| Formula | Space group | Case | Method | Remark | log₁₀ c_eq (dissolved S atoms per host atom, T = 100 °C) | log₁₀ c_eq (dissolved S atoms per host atom, T = 400 °C) | log₁₀ c_eq (dissolved S atoms per host atom, T = 800 °C) |
|---|---|---|---|---|---|---|---|
| Ti | P63/mmc, #194 | one sulfur atom captured by a single vacancy, vacancies in thermal equilibrium, H2S and H2 partial pressures of 1 bar each, neglecting compound formation | r²SCAN | not checked against measurements; beyond the dilute limit, so only a formal value | 12.0 | 5.9 | 3.2 |
| Co | P63/mmc, #194 | one sulfur atom captured by a single vacancy, ferromagnetic state, vacancies in thermal equilibrium, H2S and H2 partial pressures both 1 bar, provided no compound forms | PBEsol on rescaled RPBE geometries | not checked against measurements | -5.9 | -3.7 | -2.5 |
| TiSi2 | Cmcm, #63 | sulfur interstitial, in equilibrium with H2S and H2 at 1 bar each, compound phases excluded | r2SCAN+rVV10 on rescaled r2SCAN geometries | not checked against measurements | -69.8 | -39.8 | -25.9 |
| PtAl2 | Fm-3m, #225 | sulfur interstitial, S on the Pt site with the host atom pushed off it, p(H2S) = p(H2) = 1 bar, assuming no compound formation | r²SCAN | not checked against measurements; the lowest interstitial has a host atom off its site, which may take a high barrier to reach; in the undisturbed crystal it would dissolve less, bind to vacancies much more strongly and perhaps move faster; beyond the dilute limit, so only a formal value | -1.7 | -1.7 | -1.5 |